Computed values

r2SCAN meta-GGA run on Cu (Fm-3m), I interstitial migration, at rest I takes a site of Cu and pushes that atom out, at the highest saddle for diffusion in three dimensions, I next to 8 Cu, host Cu displaced off the lattice sites finished: shortest I-Cu distance = 2.31 Å, distance of I from the nearest ideal Cu site (a vacated one) = 1.39 Å, length of I's hop = 2.32 Å